MgPtSn (F-43m, No. 216) was studied in DFT (r2SCAN), where its density equals 8.99 g/cm³, its energy above competing phases equals -36 meV/atom, its cohesive energy equals 4.28 eV/atom and its states at Fermi level equals 0.41 per eV per atom.

Within DFT-PBEsol, O3SrW (Pm-3m, No. 221) is found to have a density of 8.52 g/cm³ and a states at Fermi level of 0.31 per eV per atom.

Experiment gives PrB6 (Pm-3m) a density of 4.84 g/cm³ (cubic, theoretical density). praseodymium hexaboride (Pm-3m, No. 221) was studied in DFT (r2SCAN), where its density equals 4.82 g/cm³, its energy above competing phases equals -117 meV/atom and its states at Fermi level equals 0.11 per eV per atom.

In the lab, K2LiAlF6 (high-temperature form, P3m1) shows a density of 2.998 g/cm³ (single crystal, X-ray density, X-ray diffraction). cubic K2LiAlF6 (Fm-3m) was studied in DFT (r2SCAN), where its density equals 3.15 g/cm³, its energy above competing phases equals -34 meV/atom and its cohesive energy equals 4.71 eV/atom.